Relaxed structures from a DFT study of Cu on Ga's site at the perfect basal screw dislocation in GaN (P63mc)

They can include metastable forms and reference structures, such as a clean host or a free molecule. Learned potentials proposed many of the starting structures, and made any amorphous part.

The defect in the dipole's cell (CuGa287N288, charge +2, net moment 0.1 μB), relaxed in r2SCAN:
576
Lattice="16.6421 -15.5336 1.5917 16.5744 15.5336 -1.592 0 0 12.7345" pbc="T T T"
N 23.262 7.439 -0.696
Ga 10.366 8.079 -0.627
N 12.207 7.447 -0.474
Ga 21.427 8.099 -0.516
N 21.434 10.048 -0.499
Ga 12.209 10.667 -0.49
N 21.417 4.864 -0.391
Ga 12.221 5.498 -0.414
N 17.737 7.457 -0.407
Ga 15.897 8.092 -0.398
N 15.899 10.041 -0.405
Ga 17.736 10.683 -0.399
N 15.906 4.862 -0.308
Ga 17.739 5.51 -0.315
N 17.732 12.632 -0.328
Ga 15.894 13.266 -0.306
N 12.206 2.262 -0.179
Ga 21.297 2.934 -0.163
N 17.726 2.271 -0.119
Ga 15.893 2.914 -0.136
N 15.928 -0.319 0.147
Ga 17.758 0.322 0.131
N 22.966 2.066 0.061
Ga 12.24 0.317 0.186
N 3.86 2.275 0.202
Ga 29.733 2.913 0.166
N 17.769 -2.907 0.334
Ga 15.93 -2.271 0.306
N 21.399 -0.389 0.256
N 25.979 2.248 0.312
N 12.245 -2.913 0.391
Ga 21.432 -2.319 0.444
N 10.428 -0.32 0.378
Ga 10.411 -2.266 0.532
Ga 23.221 0.2 0.458
N 10.402 -5.492 0.645
Ga 7.605 2.903 0.554
N 7.615 4.851 0.609
Ga 26.046 5.502 0.604
Ga 23.306 -4.86 0.666
N 23.291 -2.899 0.65
N 27.011 -5.503 0.939
Ga 6.697 -4.841 0.933
Ga 24.196 8.09 0.872
N 6.689 -2.889 0.96
N 24.221 4.849 0.965
Ga 9.443 5.487 0.965
N 9.432 7.438 0.951
Ga 27.015 -2.272 1.058
Ga 24.262 2.919 1.074
N 20.498 7.461 1.09
Ga 13.135 8.085 1.124
N 13.137 10.033 1.106
Ga 20.502 10.683 1.11
N 28.847 -2.917 1.196
Ga 4.851 -2.267 1.171
N 27.02 -0.321 1.2
N 9.394 2.246 1.244
N 13.148 4.857 1.201
Ga 20.49 5.519 1.206
N 14.975 7.451 1.194
Ga 18.657 8.098 1.179
N 18.663 10.046 1.183
Ga 14.975 10.674 1.188
Ga 6.642 0.35 1.314
N 18.658 4.869 1.286
Ga 14.983 5.503 1.271
N 14.973 12.624 1.271
Ga 18.657 13.269 1.271
N 4.836 -0.317 1.385
N 32.532 -0.317 1.44
Ga 28.841 0.311 1.393
Ga 13.138 2.912 1.404
Ga 1.145 0.328 1.47
N 14.97 2.269 1.474
N 20.413 2.257 1.461
Ga 18.606 2.922 1.473
N 14.988 -13.264 1.702
Ga 18.678 -12.613 1.742
Ga 15 0.32 1.722
N 28.807 2.26 1.746
N 13.174 -0.321 1.793
N 18.664 -0.328 1.759
Ga 20.484 0.314 1.788
Ga 4.793 2.926 1.833
N 18.696 -10.663 1.904
Ga 15.012 -10.031 1.905
N 15.008 -2.909 1.913
Ga 18.681 -2.278 1.926
Ga 26.996 2.912 1.912
N 13.171 -10.676 1.962
Ga 20.533 -10.024 1.995
N 15.004 -8.081 1.985
Ga 13.166 -7.445 2.049
Ga 18.69 -7.445 2.007
N 18.691 -5.496 2.005
Ga 15.008 -4.859 1.993
N 20.516 -2.924 2.042
Ga 13.17 -2.271 1.957
Ga 9.442 0.318 1.963
N 6.591 2.243 2.021
N 20.532 -8.075 2.096
N 13.168 -5.497 2.069
Ga 20.531 -4.873 2.087
N 24.282 -0.355 2.093
N 26.994 4.854 2.149
N 9.461 -8.086 2.217
N 9.462 -2.901 2.163
Ga 6.663 5.486 2.191
Ga 24.235 -7.455 2.304
N 24.241 -5.499 2.279
Ga 9.469 -4.851 2.251
Ga 24.247 -2.296 2.266
N 7.632 -5.491 2.5
Ga 26.083 -4.87 2.521
Ga 7.637 -2.253 2.542
N 23.266 7.441 2.485
N 26.075 -2.919 2.61
N 10.39 4.848 2.598
Ga 23.264 5.491 2.575
Ga 10.367 8.076 2.558
N 12.208 7.446 2.709
Ga 21.429 8.097 2.666
N 21.435 10.046 2.685
Ga 12.211 10.663 2.694
N 3.92 -2.9 2.761
Ga 29.778 -2.276 2.812
N 7.686 -0.309 2.755
Ga 26.053 0.309 2.806
N 23.179 2.22 2.821
Ga 10.381 2.907 2.835
N 21.429 4.867 2.785
Ga 12.222 5.497 2.77
N 17.737 7.458 2.778
Ga 15.897 8.092 2.786
N 15.899 10.04 2.778
Ga 17.738 10.681 2.784
N 15.903 4.863 2.878
Ga 17.736 5.512 2.872
N 17.734 12.631 2.855
Ga 15.896 13.264 2.877
N 2.076 -0.315 3.037
N 29.781 -0.325 2.967
Ga 3.9 0.34 3.025
Ga 31.608 0.319 3.049
N 12.208 2.262 3.008
Ga 21.39 2.915 2.982
N 17.708 2.27 3.086
Ga 15.882 2.916 3.058
N 17.753 -13.259 3.309
Ga 15.923 -12.619 3.31
N 15.919 -0.321 3.336
Ga 17.745 0.322 3.324
Ga 29.751 2.913 3.346
N 21.44 -0.332 3.424
Ga 12.24 0.317 3.371
N 3.86 2.275 3.384
N 15.934 -10.67 3.482
Ga 17.772 -10.027 3.501
N 17.762 -2.908 3.525
Ga 15.925 -2.271 3.493
Ga 23.249 0.333 3.535
N 25.999 2.249 3.488
N 21.464 -10.658 3.588
Ga 12.254 -10.028 3.581
N 12.238 -8.08 3.647
N 17.768 -8.078 3.592
Ga 15.929 -7.443 3.578
N 15.929 -5.493 3.587
Ga 17.769 -4.859 3.589
N 12.245 -2.913 3.575
Ga 21.455 -2.285 3.624
N 10.429 -0.32 3.562
Ga 21.463 -7.45 3.705
N 21.467 -5.499 3.693
Ga 12.243 -4.861 3.668
Ga 10.412 -2.266 3.715
Ga 7.605 2.903 3.738
Ga 10.399 -7.442 3.796
N 10.403 -5.493 3.828
N 23.292 -2.912 3.84
N 7.614 4.851 3.793
Ga 26.056 5.504 3.786
N 23.303 -8.094 3.874
Ga 23.305 -4.866 3.853
Ga 24.202 8.096 4.05
N 27.014 -5.507 4.124
Ga 6.697 -4.843 4.114
N 6.689 -2.889 4.143
Ga 9.443 5.487 4.15
N 9.432 7.438 4.136
Ga 27.023 -2.28 4.238
Ga 24.232 2.913 4.223
N 24.228 4.857 4.152
N 20.5 7.461 4.272
Ga 13.136 8.083 4.308
N 13.139 10.031 4.29
Ga 20.502 10.684 4.292
N 28.854 -2.922 4.379
Ga 4.851 -2.268 4.353
N 27.039 -0.33 4.378
N 9.393 2.247 4.428
N 13.149 4.857 4.387
Ga 20.499 5.515 4.377
N 14.976 7.451 4.379
Ga 18.66 8.097 4.362
N 18.663 10.046 4.367
Ga 14.977 10.673 4.372
Ga 6.641 0.351 4.498
N 18.667 4.869 4.467
Ga 14.984 5.503 4.457
N 14.977 12.622 4.454
Ga 18.656 13.269 4.455
N 4.836 -0.317 4.569
N 32.537 -0.319 4.623
Ga 28.854 0.311 4.573
N 20.466 2.27 4.618
Ga 13.139 2.912 4.593
Ga 18.645 2.921 4.645
Ga 1.149 0.327 4.653
N 14.972 2.27 4.669
N 15.003 -13.265 4.887
Ga 18.679 -12.612 4.923
N 18.683 -0.319 4.937
Ga 14.999 0.321 4.912
N 28.823 2.26 4.925
N 13.174 -0.321 4.98
Ga 20.506 0.332 4.965
Ga 4.791 2.926 5.017
N 13.181 -10.674 5.145
N 18.697 -10.662 5.086
Ga 15.017 -10.029 5.089
N 15.007 -2.907 5.1
Ga 13.17 -2.271 5.142
Ga 18.689 -2.271 5.107
Ga 9.441 0.318 5.146
Ga 27.009 2.917 5.066
Ga 20.534 -10.023 5.179
N 15.007 -8.079 5.17
Ga 13.17 -7.442 5.232
Ga 18.693 -7.44 5.191
N 18.696 -5.489 5.189
Ga 15.009 -4.857 5.178
N 20.528 -2.905 5.218
N 24.294 -0.321 5.24
N 6.59 2.243 5.205
N 20.533 -8.075 5.282
N 13.17 -5.494 5.254
Ga 20.536 -4.859 5.268
N 9.463 -2.899 5.347
N 27.005 4.857 5.33
N 9.464 -8.082 5.4
Ga 9.471 -4.849 5.433
Ga 24.25 -2.271 5.432
Ga 6.662 5.488 5.375
Ga 24.235 -7.455 5.488
N 24.243 -5.501 5.464
N 7.634 -5.486 5.682
Ga 26.081 -4.868 5.702
Ga 7.637 -2.252 5.724
Ga 23.271 5.513 5.742
N 23.268 7.459 5.664
Ga 10.366 8.079 5.741
N 26.073 -2.917 5.787
N 10.39 4.848 5.782
Ga 21.428 8.103 5.846
N 3.92 -2.899 5.944
N 7.686 -0.308 5.938
N 12.207 7.447 5.894
N 21.435 10.051 5.868
Ga 12.213 10.661 5.877
Ga 29.783 -2.28 5.994
Ga 26.064 0.311 5.968
N 23.201 2.231 5.953
Ga 10.379 2.908 6.019
N 21.438 4.881 5.968
Ga 12.221 5.499 5.954
N 17.739 7.456 5.962
Ga 15.898 8.091 5.97
N 15.9 10.039 5.963
Ga 17.737 10.682 5.967
N 17.733 12.632 6.04
N 29.791 -0.329 6.147
N 15.912 4.861 6.062
Ga 17.745 5.508 6.053
Ga 15.895 13.264 6.063
N 2.075 -0.315 6.223
Ga 3.898 0.34 6.209
Ga 31.616 0.318 6.231
N 12.205 2.263 6.193
Ga 15.906 2.914 6.243
Ga 21.415 2.932 6.152
N 17.747 2.274 6.271
N 17.761 -13.26 6.492
Ga 15.934 -12.618 6.492
N 15.934 -0.316 6.519
Ga 17.765 0.326 6.507
Ga 29.769 2.914 6.518
N 21.454 -0.317 6.604
Ga 12.239 0.318 6.556
N 3.86 2.275 6.569
N 26.025 2.254 6.645
N 15.94 -10.668 6.666
Ga 17.776 -10.024 6.685
N 17.771 -2.9 6.709
Ga 15.931 -2.268 6.676
N 10.428 -0.318 6.746
Ga 23.264 0.338 6.691
N 21.464 -10.658 6.772
Ga 12.262 -10.025 6.761
N 12.241 -8.077 6.83
N 17.771 -8.075 6.775
Ga 15.932 -7.44 6.762
N 15.934 -5.49 6.771
Ga 17.773 -4.853 6.773
N 12.245 -2.911 6.759
Ga 21.463 -2.272 6.805
Ga 21.464 -7.443 6.888
N 21.47 -5.488 6.875
Ga 12.245 -4.859 6.851
Ga 10.412 -2.264 6.898
Ga 7.604 2.904 6.922
Ga 10.404 -7.437 6.975
N 10.405 -5.489 7.011
Ga 23.309 -4.854 7.034
N 23.302 -2.894 7.016
N 7.614 4.852 6.976
Ga 26.065 5.514 6.958
N 23.302 -8.092 7.059
Ga 24.205 8.116 7.225
N 27.013 -5.502 7.308
Ga 6.697 -4.837 7.295
N 6.689 -2.885 7.326
Ga 24.275 2.945 7.321
N 24.231 4.883 7.321
Ga 9.442 5.489 7.333
N 9.431 7.441 7.319
Ga 27.026 -2.289 7.411
Ga 4.85 -2.266 7.536
N 27.051 -0.342 7.539
N 20.499 7.467 7.454
Ga 13.136 8.084 7.493
Ga 18.658 8.1 7.544
N 13.137 10.032 7.476
Ga 20.5 10.689 7.474
N 28.857 -2.925 7.561
N 9.392 2.247 7.612
N 13.151 4.858 7.57
Ga 14.986 5.502 7.639
Ga 20.501 5.523 7.556
N 14.976 7.451 7.562
N 18.662 10.048 7.551
Ga 14.976 10.673 7.556
N 14.972 12.623 7.639
Ga 18.655 13.27 7.639
Ga 28.866 0.302 7.749
Ga 6.641 0.351 7.681
N 18.676 4.868 7.653
N 4.836 -0.316 7.752
N 32.532 -0.319 7.812
Ga 1.146 0.328 7.84
N 14.975 2.27 7.844
N 20.539 2.286 7.823
Ga 13.142 2.913 7.773
Ga 18.681 2.922 7.837
N 15.016 -13.266 8.068
Ga 18.678 -12.612 8.109
N 18.708 -0.309 8.122
Ga 15.004 0.322 8.092
N 28.854 2.251 8.096
N 13.178 -0.319 8.162
Ga 20.538 0.341 8.16
Ga 4.791 2.926 8.201
Ga 27.054 2.899 8.2
N 13.186 -10.673 8.327
N 18.697 -10.662 8.271
Ga 15.022 -10.028 8.272
N 15.009 -2.906 8.281
Ga 13.171 -2.27 8.325
Ga 18.699 -2.264 8.291
Ga 9.441 0.318 8.331
Ga 20.534 -10.022 8.362
N 15.009 -8.078 8.353
Ga 13.172 -7.441 8.415
Ga 18.695 -7.438 8.374
N 13.171 -5.493 8.438
N 18.701 -5.485 8.372
Ga 15.01 -4.856 8.361
N 20.54 -2.891 8.403
N 24.287 -0.304 8.436
N 6.59 2.244 8.388
N 20.533 -8.074 8.463
Ga 20.541 -4.851 8.452
N 9.464 -2.895 8.53
N 27.006 4.846 8.504
N 9.467 -8.074 8.582
N 24.243 -5.494 8.646
Ga 9.473 -4.842 8.615
Ga 24.245 -2.26 8.616
Ga 6.662 5.487 8.558
Ga 24.235 -7.451 8.671
N 23.261 7.497 8.834
N 7.636 -5.472 8.864
Ga 26.08 -4.861 8.886
Ga 7.637 -2.252 8.909
Ga 23.254 5.569 8.895
Ga 10.365 8.081 8.925
N 26.072 -2.905 8.971
N 10.39 4.849 8.964
Ga 21.418 8.117 9.028
N 3.919 -2.895 9.128
N 7.686 -0.308 9.123
Ga 26.086 0.254 9.127
Ga 12.221 5.499 9.137
N 12.206 7.449 9.077
N 17.739 7.458 9.144
N 15.899 10.041 9.147
N 21.43 10.06 9.052
Ga 12.21 10.663 9.062
Ga 29.777 -2.28 9.182
N 23.323 2.29 9.174
Ga 10.38 2.908 9.201
N 15.911 4.863 9.244
N 21.443 4.899 9.155
Ga 17.744 5.51 9.235
Ga 15.898 8.092 9.153
Ga 17.737 10.683 9.151
N 17.732 12.632 9.223
Ga 15.893 13.265 9.246
N 29.774 -0.328 9.341
N 2.074 -0.314 9.407
Ga 3.898 0.34 9.393
Ga 31.604 0.318 9.421
N 12.206 2.263 9.373
N 17.74 2.273 9.436
Ga 15.903 2.915 9.418
Ga 21.473 2.969 9.377
N 17.757 -13.26 9.679
Ga 15.927 -12.62 9.683
N 15.936 -0.316 9.699
Ga 12.24 0.318 9.738
Ga 17.766 0.325 9.685
N 26.1 2.153 9.75
Ga 29.745 2.91 9.718
N 21.5 -0.286 9.795
N 3.86 2.275 9.753
N 15.937 -10.67 9.853
Ga 12.268 -10.027 9.942
Ga 17.774 -10.026 9.869
Ga 15.931 -7.441 9.946
N 12.245 -2.911 9.942
N 17.77 -2.901 9.885
Ga 15.931 -2.268 9.858
N 10.429 -0.318 9.93
Ga 23.329 0.387 9.941
N 21.463 -10.657 9.955
N 12.24 -8.08 10.013
N 17.77 -8.076 9.957
N 15.933 -5.491 9.954
Ga 12.246 -4.858 10.036
Ga 17.772 -4.854 9.954
Ga 21.476 -2.257 9.991
Ga 21.465 -7.446 10.069
N 21.474 -5.493 10.053
Ga 10.412 -2.264 10.083
Ga 7.604 2.903 10.105
Cu 24.631 3.218 10.102
Ga 26.085 5.538 10.127
N 23.303 -8.093 10.241
Ga 10.405 -7.43 10.153
N 10.404 -5.486 10.195
Ga 23.31 -4.853 10.217
N 23.306 -2.891 10.201
N 7.614 4.851 10.16
Ga 24.189 8.097 10.425
N 27.01 -5.499 10.492
Ga 6.697 -4.84 10.482
N 6.689 -2.887 10.511
N 24.164 4.948 10.482
Ga 9.443 5.488 10.516
N 9.431 7.44 10.502
Ga 27.017 -2.286 10.611
N 20.5 7.468 10.64
N 28.85 -2.922 10.748
Ga 4.85 -2.267 10.721
Ga 20.497 5.527 10.748
N 14.975 7.451 10.745
Ga 13.135 8.085 10.676
Ga 18.657 8.101 10.73
N 13.136 10.033 10.659
N 18.662 10.048 10.735
Ga 14.975 10.675 10.74
Ga 20.5 10.688 10.662
N 27.016 -0.34 10.758
N 9.393 2.247 10.795
N 13.15 4.858 10.752
N 18.67 4.87 10.834
Ga 14.984 5.503 10.821
N 14.97 12.625 10.823
Ga 18.655 13.27 10.823
N 4.836 -0.316 10.936
Ga 28.831 0.304 10.943
Ga 6.641 0.351 10.865
N 32.531 -0.319 10.995
Ga 1.145 0.328 11.023
N 14.973 2.269 11.021
N 20.495 2.272 10.971
Ga 13.14 2.913 10.954
Ga 18.654 2.92 11.003
N 14.998 -13.266 11.26
Ga 18.678 -12.612 11.294
N 13.177 -0.32 11.344
N 18.698 -0.317 11.3
Ga 15.002 0.321 11.272
Ga 20.529 0.323 11.339
N 28.777 2.26 11.29
Ga 4.792 2.926 11.385
N 13.177 -10.677 11.516
N 18.697 -10.662 11.455
Ga 15.017 -10.031 11.458
Ga 20.533 -10.023 11.546
N 15.005 -8.081 11.536
Ga 15.009 -4.858 11.545
N 15.008 -2.908 11.463
Ga 13.171 -2.27 11.509
Ga 18.694 -2.271 11.47
Ga 9.441 0.318 11.514
Ga 26.954 2.909 11.473
N 20.533 -8.074 11.646
Ga 13.168 -7.444 11.601
Ga 18.692 -7.443 11.557
N 13.17 -5.496 11.621
N 18.695 -5.493 11.553
Ga 20.536 -4.866 11.625
N 20.529 -2.916 11.564
N 6.59 2.244 11.572
N 9.462 -2.9 11.714
N 24.258 -0.281 11.652
N 26.977 4.854 11.69
Ga 6.662 5.487 11.742
N 9.461 -8.069 11.762
N 24.24 -5.497 11.829
Ga 9.469 -4.849 11.802
Ga 24.239 -2.262 11.804
Ga 24.234 -7.454 11.854
N 7.631 -5.486 12.053
Ga 26.076 -4.863 12.073
Ga 7.637 -2.252 12.093
N 10.39 4.848 12.147
Ga 23.249 5.479 12.129
N 26.06 -2.906 12.163
N 3.919 -2.896 12.313
N 7.686 -0.309 12.306
Ga 29.776 -2.275 12.365
Ga 26.033 0.317 12.356
Ga 10.38 2.907 12.384
N 29.772 -0.321 12.52
N 2.074 -0.314 12.589
Ga 3.899 0.34 12.576
Ga 31.602 0.319 12.601
N 17.754 -13.259 12.862
Ga 15.924 -12.619 12.866
N 15.935 -10.67 13.036
N 21.463 -10.658 13.139
Ga 12.253 -10.033 13.129
Ga 17.772 -10.027 13.052
N 17.768 -8.078 13.141
Ga 15.929 -7.444 13.129
N 15.931 -5.494 13.137
Ga 17.771 -4.859 13.137
N 12.233 -8.084 13.197
N 21.466 -5.493 13.239
Ga 12.243 -4.861 13.219
Ga 21.463 -7.447 13.254
N 23.302 -8.093 13.425
Ga 10.399 -7.438 13.352
